First-principles data

## alpha-quartz SiO<sub>2</sub> [#154], C<sub>O</sub>, charge -1, spin 1/2, about C1 symmetry, nucleus: C with 2 Si at 1.74 Å, part of the defect and with the most spin
r²SCAN on HSE06 geometries results
local spin population from Voronoi analysis: 0.801 electrons

## monoclinic gallium aluminum nitride GaAl<sub>7</sub>N<sub>8</sub> [#8], W<sub>Al</sub>, an ordered alloy, on the 4b site with 4 N neighbours at a mean 1.89 Å
HSE06 results
photoluminescence linewidth at 300 K for recombination of a conduction-band electron with the defect in charge state +2: 0.64 eV

## orthorhombic iridium silicide IrSi [#62], (201) face, outer planes as cut: Ir/IrSi/IrSi/Ir at depths of 0.0/0.2/1.2/1.5 Å, axes: 5.6 × 3.3 × 6.3 Å
r²SCAN+rVV10//rev-vdW-DF2 results
remark: not checked against measurements
specific surface energy (at mid-range chemical potentials): 3.24 J/m2

## N–Ne pair (neutral atoms, isolated), lowest electronic state found
scalar-relativistic r²SCAN results
HOMO level at 2.2 Å separation: -8.42 eV
HOMO level at 2.4 Å separation: -8.65 eV
HOMO level at 2.6 Å separation: -8.78 eV

## Pt(111) with 3.7 F per nm² on its terrace, etch step *PtF2 + *F → PtF3(g) (the Pt is an adatom, and takes F from the terrace), 1.07 nm² cell
RPBE//r²SCAN+rVV10 results
remark: not checked against measurements; its electronic state is in doubt; the open-shell product is less sure
energy change of reaction through to fully separated products: 1.33 eV
product desorption energy: 1.75 eV

## Mg-substituted InAs (F-43m, 3.12% Mg occupancy on the In site, 5.6×10²⁰ cm⁻³), periodic array of neutral dopants, at the undoped r2SCAN+rVV10 lattice, no spin-orbit coupling
HSE06 on r²SCAN geometries results
remark: this method missed its lab check
calculated ΔE<sub>g</sub> (undoped host, same hole density, jellium background): -0.008 eV
optical bandgap increase of the undoped host with as many holes in a homogeneous neutralizing background: 0.382 eV
conductivity effective mass of the undoped host with an equal hole concentration in jellium: 0.449 m_0
unscreened plasma frequency ħω_p (undoped host, same hole density, compensating jellium): 1.31 eV

## Ga in place of one Mo atom 2.3 Å below the Mo/Si-terminated tetragonal MoSi2(110) surface
RPBE on rescaled rev-vdW-DF2 geometries results
remark: the same calculation in rev-vdW-DF2 missed its lab check on pure metals
substitution energy E<sub>sub</sub> with GaH<sub>3</sub> gas minus 3/2 H<sub>2</sub> as the Ga reservoir and solid Mo as the Mo reservoir: 2.37 eV
segregation energy ΔE<sub>seg</sub> referenced to a like site 4.6 Å beneath the surface (negative values favour this site): -0.57 eV

## Si DB with Si_2O backbonding near the Al<sub>2</sub>O<sub>3</sub>/Si(001) interface, 0.6 Å into the Si from interface 1, the upper (001) face of Si against Al2O3, total charge 0, reaction: Si• + H2O → Si-OH + H
RPBE results
remark: one path at one site in one model; the released atom ends up bonded, not free; an end point may not be fully relaxed; the path dips below its start; not checked against measurements
E<sub>FS</sub> − E<sub>IS</sub>: -0.31 eV

## S substituting for Cu at the (211) twin boundary in θ-CuAl2, 1.36 solute atoms per nm²
r²SCAN + Landauer transport results
remark: this method missed its lab check on pure metals' clean boundaries; may include another fault beside the boundary; may not be converged
solute contribution to the specific grain boundary resistance: 0.192 fΩ m²
area-specific resistance: 1.11 fΩ m²
average probability of electron reflection: 51.3 %
specific Landauer conductance (per unit area): 0.4638 ×10¹⁵ S/m²

## ionizing collision of an electron with a free WF(OH) molecule producing W(OH) + F⁺ + 2e
r²SCAN-D4//ωB97X-D3(BJ) results
remark: not checked against measurements; a ground state's spin is unsure
0 K thermochemical threshold energy: 23.88 eV

## 5-cation-layer unsupported (101) slab of polar Pmn2_1 HfO<sub>2</sub>, indexed on a 3.4 × 5.1 × 3.8 Å cell, bare, faces named by its polarization as cut
HSE06 on r²SCAN+rVV10 geometries results
remark: not checked against measurements; the film left that phase as it relaxed, and what it became depends on the search
surface excess energy per unit area relative to the parent crystal, averaged over both sides: 1.256 J/m2
energy above the bulk monoclinic (P21/c) polymorph: 545.2 meV per cation
E<sub>vac</sub>(P+ face) − E<sub>vac</sub>(P− face): -0.04 eV

## clean tetragonal SrTiO<sub>3</sub>(001) with TiO<sub>2</sub> as the outermost layer, etch step *OH + *OH → *O + H2O(g) (H2O forming from OH and a neighbouring OH; once the site has reacted with 2 HBr), 1.21 nm² cell
transition-state theory on r²SCAN+rVV10 results
remark: not checked against measurements; the initial surface may have a lower form; the products lie above the transition state
base-10 logarithm of the rate constant over the barrier, in s⁻¹, at 25 °C: -1.6
base-10 logarithm of the rate constant over the barrier, in s⁻¹, at 250 °C: 4.6
base-10 logarithm of the rate constant over the barrier, in s⁻¹, at 600 °C: 7.8